First-principles data

compound  case  functional  remark  result
elementary step W(C2H5)F2* + * → WF2* + C2H5* on W(110)  -  r2SCAN+rVV10//rev-vdW-DF2  the same calculation in rev-vdW-DF2 missed its lab check  reaction barrier measured from the adsorbed reactant 0.57 eV
oxygen vacancy with incorporated fluorine near the interface between amorphous HfO2 and the amorphous In2O3 beneath it  2.4 Å deep in a-In2O3, measured from interface 1  DFT (r2SCAN)  one site in one model; a lower structure may be missing; not checked against measurements  dissociation energy for release of a free F atom, E_F = E_VBM of a-In2O3 3.57 eV; binding energy of F relative to a free F atom (positive if bound), Fermi level at midgap of amorphous In2O3 4.14 eV; binding energy of F relative to a free F atom (positive if bound), Fermi level at the CBM of amorphous In2O3 4.70 eV
reaction MoH2(Cp)* → MoH2* + (Cp)* on Si-terminated tetragonal MoSi2(112)  -  harmonic transition-state theory on rev-vdW-DF2  this method missed its lab check on barriers; the surface itself rearranges; a much lower path may exist; the saddle is mainly another motion than the bond's breaking  log10 of the reverse rate coefficient in s⁻¹ per surface site at 300 °C, for unit coverages of the reacting species 5.8
NH2⁺ + Rh(NH2)2 + 2e⁻ fragmentation channel of gas-phase Rh(NH2)3 under electron impact  -  ωB97M-V//ωB97X-D3(BJ)  not checked against measurements  thermochemical onset at 0 K 13.81 eV
amorphous Si3N4 with 4.3 NH2 and 4.3 NH per nm²  etch step (*N)3Si(NH2) + HCl(g) → (*N)3SiCl + NH3(g) (HCl replacing NH2), at the Si that starts bonded to N at 1.72, N at 1.75, N at 1.77 and N at 1.77 Å, whose 1.72 Å bond breaks, 1.16 nm² cell  r2SCAN+rVV10  one patch of a glass that a learned potential made; one site of one small amorphous model; the saddle covers only a later part of the step; the surface is metastable, as it has a lower form  Si-Cl distance at the transition state (a bond that the reaction forms) 2.31 Å; N-H distance at the transition state (a bond that the reaction forms) 1.01 Å; scissile Cl–H bond length in the transition structure 2.61 Å; scissile Si–N bond length in the transition structure 2.60 Å
HfO2, tetragonal, S.G. P42/nmc, 12.5% of cation sites occupied by Ce  epitaxially strained to the (001) plane of the polar phase at 0% biaxial strain, in its own lowest-energy orientation, single Hf28Ce4O64 SQS  r2SCAN+rVV10  this method missed its lab check; the tetragonal cell is distorted, and is tetragonal only on average  mean strain-clamped static permittivity, electronic plus ionic 36.4; strain-clamped static relative permittivity normal to the film, fourfold axis perpendicular to the film normal 39.0; smallest principal value of ε_r^S (static) 21.7; intermediate principal value of the clamped static dielectric tensor 35.8; maximum principal static dielectric constant, strain-clamped 51.7
sub-stoichiometric tetragonal Hf0.75Zr0.25O2 (P42/nmc) with 3.12% uncompensated vacancies on O sites  unstressed, disorder represented by a single Hf24Zr8O62 quasirandom cell  DFT (LDA)  the same calculation in r2SCAN+rVV10 missed its lab check; functionals disagree widely  mean strain-clamped static permittivity, electronic plus ionic 52.2; smallest principal value of ε_r^S (static) 19.1; intermediate principal value of the clamped static dielectric tensor 68.1; maximum principal static dielectric constant, strain-clamped 69.6
a-InGaZnO4 at a low density of 5.24 g/cm³  O atom (bonded to 1 Ga and 3 Zn; 3.66 Å from the defect) at interstitial H (charge -1; as H on metal; nearest metals Zn at 1.6 Å, Zn at 1.7 Å, Ga at 3.0 Å, In at 3.1 Å and Zn at 3.1 Å)  HSE06 on r2SCAN geometries  such values missed their lab check; a learned potential made the glass; usually not the lowest form at this charge; includes a lasting rearrangement of the glass  oxygen-17 quadrupolar coupling C_Q -1.93 MHz
gaseous CuCp(vtms)  vtms: vinyltrimethylsilane  PBE0-D3(BJ)  -  min. d(Cu-C) (central atom–ligand) 1.981 Å; longest center-to-ligand Cu-C distance 2.203 Å; IAO partial charge of the central Cu atom 0.97 e; q_Bader(Cu), central atom 0.58 e
SF4 adsorbed on Cl-terminated Si(100)-(2×1) with one Cl per dimer atom  intact molecule, surface coverage 0.85 nm^-2  HSE06-D3//r2SCAN+rVV10  not checked against measurements; at best metastable, as a reacted form is lower in r2SCAN+rVV10  E_ad (negative values indicate attraction to the surface) -0.22 eV
amorphous In-Ga oxide (In:Ga = 2:1)  O atom (bonded to 3 In and 1 Ga; 3.05 Å from the defect) at an O vacancy holding one H (charge +1; as H on metal; the missing O was bonded to 3 In and 1 Ga; nearest metals In at 2.1 Å, Ga at 2.1 Å, In at 2.4 Å, In at 2.6 Å and In at 3.3 Å)  DFT (r2SCAN)  such values missed their lab check; a learned potential made the glass  oxygen-17 quadrupolar coupling C_Q 2.07 MHz; electric-field-gradient (EFG) asymmetry η 0.32
a-SiO2 with 4.1 F atoms/nm²  etch step (*O)SiF3 + HF(g) + HF(g) → *OH + HF(g) + SiF4(g) (HF breaking the last Si-O back bond, with a second HF as the proton's relay; once the site has reacted with 1 HF), surface Si with pre-reaction bonds to F of 1.56, 1.57 and 1.57 Å and to O of 1.61 Å, of which the 1.61 Å one breaks, lateral cell area 1.45 nm²  r2SCAN+rVV10  one patch of a glass that a learned potential made; one site of one small amorphous model; the surface is metastable, as it has a lower form  Si-F distance at the transition state (a bond that the reaction forms) 1.84 Å; F-H distance at the transition state (a bond that the reaction forms) 1.13 Å; O-H distance at the transition state (a bond that the reaction forms) 1.21 Å; F-H distance at the transition state (a bond that the reaction breaks, shorter of two) 1.14 Å; F-H distance at the transition state (a bond that the reaction breaks, longer of two) 1.16 Å; scissile Si–O bond length in the transition structure 1.74 Å
amorphous HfO2 surface with an OH density of 6.7 nm⁻²  reaction O-H* + Ru(tmm)(CO)3 → O-Ru(CO)3(tmm·H)* (Ru(tmm)(CO)3 = tricarbonyl(trimethylenemethane)ruthenium) at a full inhibitor layer of 3-hexyne (bound by hexyne + H* → C6H11*; 2.5 per nm²), lateral cell area: 1.19 nm²  r2SCAN+rVV10  one patch of a glass that a learned potential made  atoms-in-molecules (AIM) charge of the reacting O atom at the transition state -1.28 e; atoms-in-molecules (AIM) charge of the reacting H atom at the transition state 0.46 e; atoms-in-molecules (AIM) charge of the reacting Ru atom at the transition state 1.01 e; atoms-in-molecules (AIM) charge of the reacting C atom at the transition state -0.18 e
gaseous [GaF3]2  name: gallium trifluoride dimer  ωB97M-V//ωB97X-D3(BJ)  probably too low, as the hole spreads too widely  vertical IE 14.82 eV
Ba-substituted m-phase ZrO2 (P21/c) with a Ba cation fraction of 3.12% and a compensating O-vacancy fraction of 1.56%  unstressed, disorder represented by a single Zr31BaO63 quasirandom cell  DFT-PBEsol  -  mean strain-clamped static permittivity, electronic plus ionic 21.1; smallest principal value of ε_r^S (static) 17.4; intermediate principal value of the clamped static dielectric tensor 22.4; maximum principal static dielectric constant, strain-clamped 23.4
bare, unpassivated (110) NiAl  C atom (bonded to H, 2 C and Mg; one of 5 alike) of intact adsorbed MgCp2, θ = 1.08 nm⁻²  PBEsol ΔSCF on r2SCAN+rVV10 geometries  not checked against measurements; partly dissociated, with a bond stretched by over 18%  core-level C 1s binding-energy shift (relative to C bonded to H, 2 C and Mg in gaseous MgCp2, after adding the adsorbate-free surface's work function) -0.99 eV
one W atom on free-standing monolayer 1H-WS2 with a vacancy of one W and three of its S neighbours (cut from the upper face)  -  RPBE on r2SCAN+rVV10 geometries  the same calculation in r2SCAN+rVV10 missed its lab check; the top is a crossing of two electronic states  energy at the penetration transition state, referenced to the free atom -7.91 eV; transition-state energy for passing through the sheet, relative to an adatom on the pristine sheet -7.10 eV
3C-SiC (F-43m) with As on 0.926% of the Si sites (4.5×10²⁰ cm⁻³)  periodic array of neutral dopants, at the undoped r2SCAN lattice, no spin-orbit coupling  DFT (r2SCAN)  not checked against measurements  number of free electrons per dopant atom 1
gas-phase ion-pair formation e⁻ + HiPr-fmd → iPr-fmd⁺ (rearranged) + H⁻ + e⁻  parent molecule: N,N'-diisopropylformamidine  r2SCAN-D4//ωB97X-D3(BJ)  not checked against measurements  thermochemical onset at 0 K 8.99 eV
PH3 adsorbed on Ir(111), with a quarter layer of O in fcc hollows (2×2)  coverage 0.98 per nm², intact  r2SCAN+rVV10  at best metastable, as a reacted form is lower in r2SCAN+rVV10  surface preparation energy (distortion to the adsorption geometry) 0.13 eV; adsorbate distortion energy 0.12 eV; ΔE_int of the deformed adsorbate and slab -2.57 eV; E_c^nl contribution to E_ads -0.29 eV; ZPE change on adsorption 0.13 eV; highest adsorbate harmonic frequency 2443 cm^-1
the gas-phase dissociative ionization e⁻ + Ca(OH) → Ca + OH⁺ + 2 e⁻  -  B2GP-PLYP-D3(BJ)//ωB97X-D3(BJ)  not checked against measurements  thermochemical onset at 0 K 16.92 eV
C2H6* -> C2H5* + H* on PtSi(011) with Si termination, in the b < a < c setting  -  harmonic transition-state theory on r2SCAN+rVV10//rev-vdW-DF2  the same calculation in rev-vdW-DF2 missed its lab check on barriers  log10 k_fwd (s⁻¹) at 200 °C 1.3; log10 k_fwd (s⁻¹) at 300 °C 3.0; log10 k_fwd (s⁻¹) at 400 °C 4.2; log10 of the reverse rate coefficient in s⁻¹ per surface site at 300 °C, for unit coverages of the reacting species -7.8; base-10 logarithm of the reactive sticking coefficient at 300 °C -8.7
amorphous Si42C10O64 cell representing H-free SiOC with 9 at.% C  reaction Si-C + H2O → Si-OH + H-C of one molecule with one Si-C bond, at one 1.98 Å bond picked for a low product, with the attacked Si bonded to 3 O and 1 C, and the leaving C to 4 Si at angles of 108°, 108° and 120° to the bond  PBE0-D3(BJ) on r2SCAN+rVV10 geometries  not checked against measurements; the glass is a bond-switching model; other bonds change too  energy of the unreacted molecule adjacent to the bond vs. the isolated molecule and guest-free glass -0.70 eV
HF2⁻ attack on a Ge(OH)3-SiH3 cluster representing SiGe with Ge–Si bond rupture in aqueous medium  1 M etchant, 3 more waters treated explicitly, associative channel  r2SCAN-D4/SMD//B3LYP-D4  this method missed its lab check  Gibbs free energy change from the separated reactants to the product complex at 25 °C -7.1 kJ mol⁻¹